r²SCAN run on complex of hydrogen with silicon-site phosphorus close to where Si2N2O meets (001)-oriented Si, Si side of interface 1, d = 3.5 Å (remark: one site in one model; shallow levels aren't counted) finished: stable defect charge at EF − EV = 0, with EV that of Si = 2 e, equilibrium defect charge for the Fermi level at EC of Si = 1 e
r²SCAN run on S-treated OSi2≡Si dangling bond near the interface of the HfO2/SiO2 bilayer on Si(001), interface 1 (SiO2 on the upper Si(001) face), 0.6 Å into the Si (remark: one site in one model; shallow levels aren't counted; a lower structure may be missing; the passivant also bonds to other atoms; its rebonding leaves an atom further out short of a bond) finished: stable defect charge at EF − EV = 0, with EV that of Si = 0.00 e, equilibrium defect charge for the Fermi level at EC of Si = -1 e
HISS run on interstitial H near the interfaces of Hf0.5Zr0.5O2 on an interfacial SiO2 layer on Si(001), within the amorphous SiO2 layer, 0.7 Å from its boundary with the upper (001) face of Si (interface 1), q = +1: bound to 2 Si, q = -1: bound to 1 Si (remark: one site in one model; shallow levels aren't counted; its rebonding leaves an atom further out short of a bond; its depth differs with its charge) finished: stable defect charge at EF − EV = 0, with EV that of Si = 1 e, equilibrium defect charge for the Fermi level at EC of Si = -1 e
HSE run on Si vacancy with 2 added H atoms near the HfO2/Si(001) interface, interface 1 (HfO2 on the upper Si(001) face), 3.1 Å into the Si (remark: one site in one model; shallow levels aren't counted; the passivant doesn't stay bonded at the defect; includes a wider rearrangement of the stack; its rebonding leaves an atom further out short of a bond; its depth differs with its charge) finished: stable defect charge at EF − EV = 0, with EV that of Si = 4 e, equilibrium defect charge for the Fermi level at EC of Si = -1 e
HSE run on Sb on Si's site near the interface of SiO2 on Si(001) (model 3), 1.2 Å into the amorphous SiO2 from interface 2, at a site bonded to 4 O (remark: one site in one model; shallow levels aren't counted; includes a wider rearrangement of the stack) finished: stable defect charge at EF − EV = 0, with EV that of Si = 1 e, equilibrium defect charge for the Fermi level at EC of Si = -1 e